Computed values

With r2SCAN+rVV10, we obtain for In(TeO3)F (P21/c) a formation energy of -1.8 eV/atom.

With r²SCAN, we obtain for LuPd<sub>2</sub>Au (I4/mmm) a volume of 17 Å³/atom.

With r2SCAN+D4, we obtain for NbS<sub>2</sub>F<sub>2</sub> (P-1) a formation energy of -2.1 eV/atom.

With r²SCAN, we obtain for Mg<sub>3</sub>WO<sub>6</sub> (R3) (remark: without LO-TO splitting) a highest zone-center phonon frequency of 821 cm-1.

With r²SCAN, we obtain for Au3HgBi2 (P-6m2) a net magnetic moment of 0.0 μB/atom.

With r²SCAN, we obtain for chalcopyrite LiInTe<sub>2</sub> an electronic permittivity of 6.44.

With r2SCAN+rVV10, we obtain for Ba4AsNTe (I4mm) a density of 5.29 g/cm³, an energy above competing phases of 21 meV/atom and a cohesive energy of 4.10 eV/atom.

Calculations on PdGeS (P213) with r²SCAN yield a density of 6.77 g/cm³, an energy above competing phases of 23 meV/atom and a cohesive energy of 4.11 eV/atom.

With r2SCAN+rVV10 with independent particles and HSE06's gap, at 589 nm, we obtain for GaBr<sub>2</sub> (Pnna) a birefringence at 589 nm, if that lies below the direct gap of 0.044 and a refractive index at 589 nm, if that lies below the direct gap of 2.10.

With r2SCAN+rVV10, we obtain for Cs<sub>2</sub>TeSe<sub>4</sub> (C2/m) a mean electron effective mass of 0.55 m_e.

With r2SCAN+rVV10, we obtain for WOBr<sub>3</sub> (Immm) a volume of 25 Å³/atom.

Calculations on AcTc4Ge2 (Cmmm) with GGA-PBEsol yield a logarithmic mean energy of the phonons that couple of 18.3 meV, a London penetration depth without defects of 80 nm, a coherence length without defects of 301 nm, a spread of the superconducting gap over the Fermi surface of 59 % and a product of λ and the phonons' mean square energy of 215 meV².